Computed values

Task: estimate the transition-state theory on optB88-vdW//r2SCAN+rVV10 result for tricarbonyl(trimethylenemethane)ruthenium adsorbed on a full inhibitor layer of aniline (bound by aniline + OH* → C6H6N* + H2O; 4.3 per nm²) on a-InGaZnO4 (6.9 OH/nm²) (lateral cell area 1.16 nm², under 10 Pa of gas) (remark: not checked against measurements; one patch of a glass that a learned potential made; the slab has a lower form; with estimated vibrations).
Answer: log10 of the equilibrium fractional coverage by the intact molecule, ignoring reactions (250 °C) -7.4